DFT results

crystal  symmetry  system  theory  result  measured
strontium hexafluorosilicate  #225  -  HSE06  calculated direct gap Eg^dir 9.31 eV  -
rubidium palladium telluride (Rb2PdTe2)  #71  -  r2SCAN+rVV10  ρ_calc 5.12 g/cm³; ΔE vs. competing phases -31 meV per atom; energy of cohesion 3.16 eV per atom  -
gamma-germanium nitride  #227  -  r²SCAN  static dielectric constant κ 14.8  Ge3N4 (phase not stated): static permittivity = 6.5 (film)
K-Mg-Pd compound K2MgPd2  #2  -  r²SCAN  ρ_calc 2.61 g/cm³; ΔE vs. competing phases 76 meV per atom; energy of cohesion 2.60 eV per atom; total density of states (TDOS) at EF 0.48 per eV per atom  -
BaIn3  Pm-3m  wavelength: 633, thickness: 10  PBE, for the best-conducting or the mean polarisation  lowest plasmon energy ħω_p (highest-conductivity or averaged polarization) 10.14 eV  -
tungsten beryllium boride (WBeB)  #109  -  r²SCAN  net spin moment 0.00 μB per atom  -
platinum nickel germanide (Pt2NiGe)  #140  -  r2SCAN, for the best-conducting or the mean polarisation  lowest plasmon energy ħω_p (highest-conductivity or averaged polarization) 15.99 eV  -
TiP-type HfP  P63/mmc  -  isotropic Eliashberg theory in PBEsol  isotropic Eliashberg Tc 0.0 K  -